Calculated properties

optB88-vdW//rev-vdW-DF2 predicts that the decomposition step of surface-bound cyclic CH2CH2CH2CH2CH to cyclic CH2CH2CH2CHCH plus adsorbed H on Mo(111) (remark: the same calculation in rev-vdW-DF2 missed its lab check) has an activation barrier from the adsorbed reactant of 0.32 eV.
RPBE//rev-vdW-DF2 predicts that the reaction CH3OH* → CH3* + OH* on Ru(0001) precovered with 1.3 (EtCp) per nm² (slab cell with a surface area of 1.59 nm²) (remark: only an estimate, as no saddle converged) has an activation barrier from the adsorbed reactant of 1.71 eV, a reverse activation barrier from the separately adsorbed products of 2.13 eV and an energy of the transition state relative to the gas-phase reactant of 1.69 eV.